Simulation summary

According to HSE06, the Ta_Zr–Sr_Zr pair in monoclinic zirconium oxide (P2_1/c, monoclinic) (charge -2, spin 1/2, about C1 symmetry, nucleus: O with 1 Ta at 1.95 Å, 1 Zr at 1.98 Å and 1 Sr at 2.29 Å, 1.95 Å from the atom with the most spin) has an isotropic ¹⁷O HFCC of 1.94 MHz, an A_dip(¹⁷O) (A∥ = A_iso + 2A_dip) of -1.65 MHz, a CQ(¹⁷O) of 2.35 MHz, an EFG asymmetry parameter η of 0.39, a N↑ − N↓ in the atom's Voronoi cell of 0.013 electrons and a Np↑ − Np↓ in the atom's PAW sphere of -0.005 electrons.

According to DD-PBE0 on HSE06 geometries, the Cd_Hf defect in m-hafnium dioxide (charge -1, spin 1/2, about C1 symmetry, nucleus: O with 2 Hf at 1.98 to 2.04 Å and 1 Cd at 2.15 Å, 2.76 Å from the atom with the most spin) (remark: this charge is never the stable one) has an isotropic ¹⁷O HFCC of -11.5 MHz, an A_dip(¹⁷O) (A∥ = A_iso + 2A_dip) of -7.15 MHz, a CQ(¹⁷O) of -1.61 MHz and a N↑ − N↓ in the atom's Voronoi cell of 0.041 electrons.

At the r2SCAN on HSE06 geometries level, the La_Al–La_Al pair in alpha-aluminium oxide (R-3c, rhombohedral) (charge +1, spin 1/2, about C1 symmetry, nucleus: O with 3 Al at 1.87 to 1.97 Å and 1 La at 2.64 Å, with the most spin) (remark: in a test radical the isotropic part was over 25% off the all-electron value) shows an isotropic ¹⁷O HFCC of -73.1 MHz and an A_dip(¹⁷O) (A∥ = A_iso + 2A_dip) of -70.5 MHz.